Task: estimate the HSE06 (partly with r2SCAN force constants) + T-matrix result for Cd on Si's site in 4H-SiC (P63mc) (4H polytype, hexagonal (h) Si site, charge -2) (remark: not checked against measurements; the defect's scattering is probably a little low; a charged defect's resonance can depend on the cell's size; from a small supercell, whose images affect the defect strongly).
Answer: first (lowest) phonon-scattering resonance frequency, from phase shifts, whether sharp or broad 4.1 THz

Q: What does r2SCAN + T-matrix give for a B interstitial defect in diamond-cubic Ge (in the q = +1 charge state) (remark: not checked against measurements)?
A: The first (lowest) phonon-scattering resonance frequency, from phase shifts, whether sharp or broad is 2.7 THz.